First-principles data

Crystal & System & Functional & Remark & Thermochemical threshold energy at 0 K [eV] \\
\hline
gas-phase dissociative ionization e⁻ + triazole → C2H2N3⁺ (SMILES C1=NC=N[N]1) + H + 2 e⁻ & parent molecule: 1,2,4-triazole & PBE0-D3(BJ)//ωB97X-D3(BJ) & a ground state's spin is unsure & 14.75 \\